Formula; Symmetry; Case; Functional; Remark; Result
hcp Sr; #194; r²SCAN geometry; DFT (PBEsol); -; "ballistic conductance per unit area across the (0001) plane 0.310 ×10¹⁵ S/m²; ballistic conductance per unit area across the (10-10) plane 0.188 ×10¹⁵ S/m²; ballistic conductance per unit area across the (11-20) plane 0.196 ×10¹⁵ S/m²; ballistic conductance per unit area across the (10-11) plane 0.245 ×10¹⁵ S/m²"
CuSi4Zr2; #63; r2SCAN-relaxed structure, c < a < b; DFT (PBEsol); -; "ballistic conductance per unit area across the (001) plane 0.354 ×10¹⁵ S/m²; ballistic conductance per unit area across the (100) plane 0.397 ×10¹⁵ S/m²; ballistic conductance per unit area across the (010) plane 0.168 ×10¹⁵ S/m²; ballistic conductance per unit area across the (110) plane 0.397 ×10¹⁵ S/m²; ballistic conductance per unit area across the (101) plane 0.334 ×10¹⁵ S/m²; ballistic conductance per unit area across the (011) plane 0.354 ×10¹⁵ S/m²"
InPd2; #62; r2SCAN-optimized geometry with lattice parameters b < a < c; LAK; -; ballistic conductance per unit area across the (111) plane 0.605 ×10¹⁵ S/m²
HgMg3; #155; r²SCAN geometry; DFT (PBEsol); -; "ballistic conductance per unit area across the (0001) plane 0.443 ×10¹⁵ S/m²; ballistic conductance per unit area across the (10-10) plane 0.465 ×10¹⁵ S/m²; ballistic conductance per unit area across the (11-20) plane 0.459 ×10¹⁵ S/m²; ballistic conductance per unit area across the (10-11) plane 0.461 ×10¹⁵ S/m²"
Cu2ZnZr; #225; r²SCAN geometry; r2SCAN meta-GGA; -; "ballistic conductance per unit area across the (001) plane 0.473 ×10¹⁵ S/m²; ballistic conductance per unit area across the (110) plane 0.497 ×10¹⁵ S/m²; ballistic conductance per unit area across the (111) plane 0.513 ×10¹⁵ S/m²"
Pb3SnZr5; #193; r²SCAN geometry; r2SCAN meta-GGA; -; "ballistic conductance per unit area across the (0001) plane 0.414 ×10¹⁵ S/m²; ballistic conductance per unit area across the (10-10) plane 0.244 ×10¹⁵ S/m²; ballistic conductance per unit area across the (11-20) plane 0.246 ×10¹⁵ S/m²; ballistic conductance per unit area across the (10-11) plane 0.372 ×10¹⁵ S/m²"
L12 Al3Sc; #221; -; r2SCAN + spin-orbit coupling; not checked against measurements; "ballistic conductance per unit area across the (001) plane 0.581 ×10¹⁵ S/m²; ballistic conductance per unit area across the (110) plane 0.572 ×10¹⁵ S/m²; ballistic conductance per unit area across the (111) plane 0.546 ×10¹⁵ S/m²; average Sharvin conductance per unit area over all plane orientations 0.569 ×10¹⁵ S/m²"
B6C3Nb7; #65; crystal structure from r2SCAN, cell edges a, c, b in order of increasing length; HSE06 hybrid DFT; -; "ballistic conductance per unit area across the (001) plane 0.325 ×10¹⁵ S/m²; ballistic conductance per unit area across the (100) plane 0.346 ×10¹⁵ S/m²; ballistic conductance per unit area across the (010) plane 0.169 ×10¹⁵ S/m²; ballistic conductance per unit area across the (110) plane 0.345 ×10¹⁵ S/m²; ballistic conductance per unit area across the (101) plane 0.330 ×10¹⁵ S/m²; ballistic conductance per unit area across the (011) plane 0.325 ×10¹⁵ S/m²"
LaAlSi2; P-3m1; r2SCAN structure; r2SCAN meta-GGA; -; "ballistic conductance per unit area across the (0001) plane 0.126 ×10¹⁵ S/m²; ballistic conductance per unit area across the (10-10) plane 0.384 ×10¹⁵ S/m²; ballistic conductance per unit area across the (11-20) plane 0.393 ×10¹⁵ S/m²; ballistic conductance per unit area across the (10-11) plane 0.364 ×10¹⁵ S/m²"
Pd3S; Cmcm; r2SCAN structure, axes b < c < a; r2SCAN + spin-orbit coupling; -; "ballistic conductance per unit area across the (001) plane 0.203 ×10¹⁵ S/m²; ballistic conductance per unit area across the (100) plane 0.312 ×10¹⁵ S/m²; ballistic conductance per unit area across the (010) plane 0.176 ×10¹⁵ S/m²; ballistic conductance per unit area across the (110) plane 0.248 ×10¹⁵ S/m²; ballistic conductance per unit area across the (101) plane 0.257 ×10¹⁵ S/m²; ballistic conductance per unit area across the (011) plane 0.182 ×10¹⁵ S/m²"
L12 PbPd3; -; r²SCAN geometry; r2SCAN meta-GGA; -; "ballistic conductance per unit area across the (001) plane 0.114 ×10¹⁵ S/m²; ballistic conductance per unit area across the (110) plane 0.122 ×10¹⁵ S/m²; ballistic conductance per unit area across the (111) plane 0.122 ×10¹⁵ S/m²"
AlSn3Zr5; #193; r²SCAN geometry; r2SCAN meta-GGA; -; "ballistic conductance per unit area across the (0001) plane 0.491 ×10¹⁵ S/m²; ballistic conductance per unit area across the (10-10) plane 0.233 ×10¹⁵ S/m²; ballistic conductance per unit area across the (11-20) plane 0.236 ×10¹⁵ S/m²; ballistic conductance per unit area across the (10-11) plane 0.425 ×10¹⁵ S/m²"
LaRh3Si2; #191; -; DFT (PBEsol); "not checked against measurements; the lattice has imaginary phonons at 295 K in one or more functionals"; "ballistic conductance per unit area across the (0001) plane 0.723 ×10¹⁵ S/m²; ballistic conductance per unit area across the (10-10) plane 0.248 ×10¹⁵ S/m²; ballistic conductance per unit area across the (11-20) plane 0.249 ×10¹⁵ S/m²; ballistic conductance per unit area across the (10-11) plane 0.612 ×10¹⁵ S/m²; average Sharvin conductance per unit area over all plane orientations 0.452 ×10¹⁵ S/m²"
AlPtY; #62; r2SCAN-optimized geometry with lattice parameters b < a < c; r2SCAN meta-GGA; -; ballistic conductance per unit area across the (111) plane 0.418 ×10¹⁵ S/m²
NiTe; #166; r²SCAN geometry; r2SCAN meta-GGA; without dispersion, so weakly bound layers or chains may lie too far apart; "ballistic conductance per unit area across the (0001) plane 0.492 ×10¹⁵ S/m²; ballistic conductance per unit area across the (10-10) plane 0.693 ×10¹⁵ S/m²; ballistic conductance per unit area across the (11-20) plane 0.681 ×10¹⁵ S/m²; ballistic conductance per unit area across the (10-11) plane 0.684 ×10¹⁵ S/m²"
KAu4In2; I4/mcm; r2SCAN structure; HSE06 hybrid DFT; -; "ballistic conductance per unit area across the (001) plane 0.570 ×10¹⁵ S/m²; ballistic conductance per unit area across the (100) plane 0.295 ×10¹⁵ S/m²; ballistic conductance per unit area across the (110) plane 0.283 ×10¹⁵ S/m²; ballistic conductance per unit area across the (101) plane 0.474 ×10¹⁵ S/m²; ballistic conductance per unit area across the (111) plane 0.427 ×10¹⁵ S/m²"
L12 Rh3V; -; -; r2SCAN + spin-orbit coupling; not checked against measurements; "ballistic conductance per unit area across the (001) plane 0.835 ×10¹⁵ S/m²; ballistic conductance per unit area across the (110) plane 0.778 ×10¹⁵ S/m²; ballistic conductance per unit area across the (111) plane 0.795 ×10¹⁵ S/m²; average Sharvin conductance per unit area over all plane orientations 0.801 ×10¹⁵ S/m²"
P3Pd7; #148; r²SCAN geometry; r2SCAN + spin-orbit coupling; -; "ballistic conductance per unit area across the (0001) plane 0.335 ×10¹⁵ S/m²; ballistic conductance per unit area across the (10-10) plane 0.308 ×10¹⁵ S/m²; ballistic conductance per unit area across the (11-20) plane 0.307 ×10¹⁵ S/m²; ballistic conductance per unit area across the (10-11) plane 0.327 ×10¹⁵ S/m²"
η-AuSn4; #68; r2SCAN-relaxed structure, c < a < b; HSE06 hybrid DFT; -; ballistic conductance per unit area across the (111) plane 0.530 ×10¹⁵ S/m²
Be2Ta; #227; r²SCAN geometry; r2SCAN meta-GGA; -; "ballistic conductance per unit area across the (001) plane 0.442 ×10¹⁵ S/m²; ballistic conductance per unit area across the (110) plane 0.459 ×10¹⁵ S/m²; ballistic conductance per unit area across the (111) plane 0.474 ×10¹⁵ S/m²"
Au2Be; I4/mmm; -; RPBE; not checked against measurements; "ballistic conductance per unit area across the (001) plane 0.815 ×10¹⁵ S/m²; ballistic conductance per unit area across the (100) plane 0.840 ×10¹⁵ S/m²; ballistic conductance per unit area across the (110) plane 0.811 ×10¹⁵ S/m²; ballistic conductance per unit area across the (101) plane 0.831 ×10¹⁵ S/m²; ballistic conductance per unit area across the (111) plane 0.828 ×10¹⁵ S/m²; average Sharvin conductance per unit area over all plane orientations 0.834 ×10¹⁵ S/m²"
SrAg; Pnma; r2SCAN structure, axes b < c < a; LAK; -; ballistic conductance per unit area across the (111) plane 0.347 ×10¹⁵ S/m²
LaNiOP; #129; r²SCAN geometry; DFT (PBEsol); -; "ballistic conductance per unit area across the (001) plane 0.0399 ×10¹⁵ S/m²; ballistic conductance per unit area across the (100) plane 0.589 ×10¹⁵ S/m²; ballistic conductance per unit area across the (110) plane 0.550 ×10¹⁵ S/m²; ballistic conductance per unit area across the (101) plane 0.529 ×10¹⁵ S/m²; ballistic conductance per unit area across the (111) plane 0.521 ×10¹⁵ S/m²"
Al2LiPt; #225; r²SCAN geometry; r2SCAN + spin-orbit coupling; -; "ballistic conductance per unit area across the (001) plane 0.611 ×10¹⁵ S/m²; ballistic conductance per unit area across the (110) plane 0.636 ×10¹⁵ S/m²; ballistic conductance per unit area across the (111) plane 0.670 ×10¹⁵ S/m²"